Calculated properties

crystal & system & measured & functional & result \\
\hline
BiSrSe$_2$F & ultrathin sheet & - & LAK & ionization energy 5.47 eV \\
bcc Nb & - & C11 = 246.5 GPa (bcc, single crystal, 300 K, adiabatic), C12 = 133 GPa (bcc), C44 = 28 GPa (bcc, single crystal, ultrasonic) & MACE-MPA-0 (machine-learned potential) & elastic constant C11 233.3 GPa; elastic constant C12 120.2 GPa; elastic constant C44 -16.71 GPa \\